Calculated properties

Crystal & Method & Remark & ΔE_ads from the free atom (negative = exothermic) [eV] \\
\hline
one Cu atom adsorbed on two Ta monolayers grown pseudomorphically on W(110) & RPBE & the same calculation in r2SCAN+rVV10 missed its lab check on metal adatoms; the added element's arrangement is assumed & -3.280 \\
a single Cu adatom on Ru(0001) with Si in a quarter of its top layer & RPBE & the same calculation in r2SCAN+rVV10 missed its lab check on metal adatoms; the added element's arrangement is assumed & -2.607 \\
single Ru adatom on Co(0001) with Sb in a quarter of its top layer & r2SCAN+rVV10 & this method missed its lab check on metal adatoms; the adatom is metastable, as it's lower once it enters or rearranges the surface; the added element's arrangement is assumed & -4.572 \\
single Ag adatom on Ag(111) at −1.5% biaxial strain & r2SCAN+rVV10 & this method missed its lab check on metal adatoms & -2.326 \\
isolated gold adatom on TiN(111) with NH groups filling all nitrogen sites of the next growth layer & RPBE & the same calculation in r2SCAN+rVV10 missed its lab check on metal adatoms; an idealized termination & -1.132 \\
isolated Cu adatom on H-covered Si(111) (H bound 1:1 to the top-layer Si atoms) & r2SCAN+rVV10 & this method missed its lab check on metal adatoms; the adatom is metastable, as it's lower once it enters or rearranges the surface & -1.506 \\
Mo/Rh(111) (single Mo adatom, 0.25 ML Cl) & GGA-PBEsol & the same calculation in r2SCAN+rVV10 missed its lab check on metal adatoms; the adatom is metastable, as it's lower once it enters or rearranges the surface; the added element's arrangement is assumed & -6.360 \\
Ru_1 on clean TiC(100) & RPBE & the same calculation in r2SCAN+rVV10 missed its lab check on metal adatoms & -3.734 \\
Pt monomer on Ta(110) & r2SCAN+rVV10 & this method missed its lab check on metal adatoms & -7.601 \\
single Ru adatom on one pseudomorphic layer of Rh grown on Ir(111) & GGA-PBEsol & the same calculation in r2SCAN+rVV10 missed its lab check on metal adatoms; the added element's arrangement is assumed & -5.253 \\
a single Mo adatom on Cu(111) with Au in a quarter of its top layer & GGA-PBEsol & the same calculation in r2SCAN+rVV10 missed its lab check on metal adatoms; the added element's arrangement is assumed & -2.928 \\
single Co adatom on one pseudomorphic layer of Ta grown on Mo(110) & r2SCAN+rVV10 & this method missed its lab check on metal adatoms; functionals disagree on its spin; the added element's arrangement is assumed & -4.490 \\
single Re atom adsorbed on Re(0001) & r2SCAN+rVV10 & this method missed its lab check on metal adatoms & -6.212 \\
a single Ru adatom on bare RuAl(110) & r2SCAN+rVV10 & this method missed its lab check on metal adatoms; functionals disagree on its spin; the slab's magnetism may be an artefact & -5.092 \\
single Fe atom adsorbed on graphene & rev-vdW-DF2 & the same calculation in r2SCAN+rVV10 missed its lab check on metal adatoms; functionals disagree on its spin & -0.865 \\
Ir_1 on clean AlN(101̄0) & GGA-PBEsol & the same calculation in r2SCAN+rVV10 missed its lab check on metal adatoms & -4.518 \\
a single Au adatom on θ-TaN(0001), with a full layer of NH in the places of the next N & r2SCAN+rVV10 & this method missed its lab check on metal adatoms; the program warned about an electronic state; the slab's magnetism may be an artefact; an idealized termination & -1.344 \\
a single Ir adatom on bare CoSi2(111), ending in a Si-Co-Si trilayer & RPBE & the same calculation in r2SCAN+rVV10 missed its lab check on metal adatoms & -6.939 \\
Ag monomer on Pd(100) & GGA-PBEsol & the same calculation in r2SCAN+rVV10 missed its lab check on metal adatoms & -3.066 \\
single Zr atom adsorbed on Zr(0001) & RPBE & the same calculation in r2SCAN+rVV10 missed its lab check on metal adatoms; the program warned about an electronic state; the slab's magnetism may be an artefact & -4.522 \\
a single Au adatom on Au(111) & GGA-PBEsol & the same calculation in r2SCAN+rVV10 missed its lab check on metal adatoms & -2.894 \\
Ir_1 on clean InAs(110) & rev-vdW-DF2 & the same calculation in r2SCAN+rVV10 missed its lab check on metal adatoms; the adatom is metastable, as it's lower once it enters or rearranges the surface; it lies within the top layers, so is no ordinary adatom & -5.284 \\
Co monomer on Ti(0001) & RPBE & the same calculation in r2SCAN+rVV10 missed its lab check on metal adatoms; functionals disagree on its spin & -4.324 \\
single O adatom on clean α-Al₂O₃(0001) & HSE06+D3(BJ)//r2SCAN+rVV10 & not checked against measurements & -1.777 \\